Computed values

DFT (r2SCAN) run on Y2IrNi (Amm2), (110) surface, 8.4 Å film finished: surface energy σ = 1.27 J/m^2
DFT (r2SCAN) run on MnNi3Ga2(10-10) surface (P-3m1, trigonal), 10.5 Å film finished: surface energy σ = 1.86 J/m^2
DFT (LDA) run on MgPb2SSe2(010) surface (Imm2, orthorhombic), 11.8 Å film (remark: doubtful: it includes the strain energy of another functional's geometry) finished: surface energy σ = 0.34 J/m^2
MACE-MPA-0 (machine-learned potential) run on Pd4P(110) surface (I4_1/a, tetragonal), 3.6 Å film finished: surface energy σ = 1.15 J/m^2
r2SCAN+D3(BJ)-ATM run on CuTa2O6(001) surface (P-1, triclinic), 11.9 Å film (remark: not the ground state) finished: surface energy σ = 1.54 J/m^2
hybrid DFT (HSE06) run on BaSnS3(010) surface (Pnma, orthorhombic), 7.9 Å film finished: surface energy σ = 0.33 J/m^2
PET-OMat-S (machine-learned potential) run on CoNi3(10-10) surface (R-3m, rhombohedral), 4.9 Å film finished: surface energy σ = 2.40 J/m^2
DFT (PBEsol) run on HfCoSi(001) surface (Pnma, orthorhombic), 3.5 Å film finished: surface energy σ = 2.66 J/m^2
r2SCAN+rVV10 run on CrMoAs2(010) surface (Pmc2_1, orthorhombic), 6.2 Å film finished: surface energy σ = 2.58 J/m^2
DFT (r2SCAN) run on ScZrRuCo (F-43m), (110) surface, 6.7 Å film finished: surface energy σ = 2.18 J/m^2
hybrid DFT (HSE06) run on Y2SnC(11-20) surface (R-3m, rhombohedral), 3.6 Å film (remark: doubtful: it includes the strain energy of another functional's geometry) finished: surface energy σ = 1.08 J/m^2
hybrid DFT (HSE06) run on MgRh5Zn4 (P4/mmm), (110) surface, 4.2 Å film (remark: doubtful: it includes the strain energy of another functional's geometry) finished: surface energy σ = 1.76 J/m^2